DFT results

Q: What does r²SCAN give for Au₂CuSnTe₄ (space group I4̄2m)?
A: The elastic constant C33 is 70.50 GPa, the elastic constant C44 is 22.75 GPa, the VRH Poisson's ratio is 0.373, the polycrystalline longitudinal elastic wave velocity vl is 3.184 km/s, the aggregate shear-wave velocity VS is 1.432 km/s and the θD from elastic constants is 154.2 K.

Task: estimate the LDA result for TaNiTe₅ (space group Cmcm).
Answer: volume 25.1 Å3/atom

Task: estimate the SevenNet-0 (machine-learned potential) result for cubic LaCuO₃.
Answer: ΔHf -2.02 eV/atom

Q: What does PBEsol give for Mg₂ScIn₃ (space group Cmmm)?
A: The density ρ is 5.608 g cm⁻³, the mean nearest-neighbour (NN) spacing is 3.095 Å, the length of lattice vector a is 4.455 Å, the length of lattice vector b is 13.55 Å, the unit-cell parameter c is 4.297 Å and the average of the 12 shortest interatomic distances from the Sc site is 3.131 Å.

Task: estimate the PBEsol result for CaAu5Si2 (space group Immm) (-1% uniaxial strain along [010]).
Answer: volume 18.5 Å3/atom

Task: estimate the PET-OMAD-S+D3(BJ) (machine-learned potential) result for Cd6HgS7 (space group R3m).
Answer: elastic constant C44 13.12 GPa, VRH Poisson's ratio 0.392, polycrystalline longitudinal elastic wave velocity vl 3.963 km/s, aggregate shear-wave velocity VS 1.672 km/s and θD from elastic constants 194.8 K

Q: What does PET-OMat-S (machine-learned potential) give for Zr₂Ta₃NbN₂ (space group P4mm)?
A: The volume is 15.5 Å3/atom.

Q: What does LDA give for BaPdAgGa (space group R3m)?
A: The mean density of states in a window of roughly ±0.2 eV centred on EF is 0.577 states/eV per atom and the ⟨vF⟩ is 5.290 10⁵ m/s.

Q: What does WC give for HfRh (space group P4/mmm) (keeping the NbRh lattice)?
A: The mean density of states in a window of roughly ±0.2 eV centred on EF is 0.850 states/eV per atom and the ⟨vF⟩ is 6.151 10⁵ m/s.

Task: estimate the RPA@r2SCAN result for NiAgAs (space group F4̄3m) (remark: doubtful: it includes the strain energy of another functional's geometry).
Answer: ΔHf 0.10 eV/atom

Task: estimate the LDA result for In2Sb2Se3Te3 (space group P2/m).
Answer: ΔHf -0.26 eV/atom

Q: What does PBEsol give for Mn₅Tl₂Al (space group I4/mmm) (remark: not the ground state)?
A: The aggregate shear-wave velocity VS is 2.247 km/s and the θD from elastic constants is 307.5 K.